Simulation summary

crystal & symmetry & theory & resistivity–mean free path product along the worst axis [×10⁻¹⁶ Ω m²] \\
\hline
Zr$_2$Ta$_3$Ge$_4$ & P2$_1$/c & r²SCAN & 25.1 \\